## interstitial hydrogen near the 4H-SiC(11-20)/SiO2 interface, interface 1, site 6.8 Å inside 4H-SiC, bonding (1C, 1Si) at +1 and 4Si at -1
TASK results
remark: one site in one model; its depth differs with its charge; the same calculation in HSE06 missed its lab check
position of the +1/-1 charge transition level relative to the valence-band maximum of 4H-SiC: 1.50 eV

## Si vacancy near the Al2O3/4H-SiC(0001) interface, in 4H-SiC, 4.0 Å from C-face Al2O3/4H-SiC(000-1) interface 2, site coordinated by 4 C
TASK results
remark: one site in one model; a metastable level in HSE06; the defect moves or rebonds away from this site; includes a wider rearrangement of the stack; involves a charge that breaks a bond of the interface's own; a broken-symmetry spin state; the same calculation in HSE06 missed its lab check
position of the 0/-1 charge transition level relative to the valence-band maximum of 4H-SiC: 1.38 eV